First-principles data

Within DFT (r2SCAN), DyOBr [P4/nmm] is found to have an E_form of -3.3 eV atom⁻¹.
CaTh3C2 [I4/mmm] was studied in DFT (r2SCAN), where its E_form equals -0.1 eV atom⁻¹.